Simulation summary

formula  space group  case  theory  remark  (0001) out-of-plane strain [%]
trigonal GeS₇Sb₄  #164  (0001) biaxial strain, ε = -0.75%  r2SCAN+rVV10  -  0.719
Hf3TiS4Se4  P-3m1  +1.5% biaxial strain in the (0001) plane  r2SCAN+D3(BJ)  -  -0.707
KMnVF6  P312  -2% biaxial strain in the (0001) plane  DFT-HSE06  -  2.576
trigonal Pt₂S₄Se₂Sn  #156  (0001) biaxial strain, ε = -0.75%  HSE06+D3  -  1.145
TiWS2Se2  P-3m1  +0.5% biaxial strain in the (0001) plane  r2SCAN+D3(BJ)  -  -0.167
HgZn3S2Se2  R3m  +2% biaxial strain in the (0001) plane  DFT-HSE06  -  -1.246
trigonal Hg₅MgS₂Te₄  #156  (0001) biaxial strain, ε = +1.2%  DFT-r2SCAN  -  -0.968
rhombohedral CdO₃Sn  #167  (0001) biaxial strain, ε = -1%  DFT-r2SCAN  -  1.020
Au2Pb3  P63/mmc  +0.5% biaxial strain in the (0001) plane  DFT-r2SCAN  -  -0.858
hexagonal GeMn₂  #194  (0001) biaxial strain, ε = +0.75%  DFT-PBEsol  -  -0.183
rhombohedral Pt  #166  (0001) biaxial strain, ε = +2%  DFT-r2SCAN  -  -2.616
Ni2Mo3O8  P63mc  -2% biaxial strain in the (0001) plane  DFT-r2SCAN  doubtful: this method may have relaxed the cell to another structure than the given one  2.141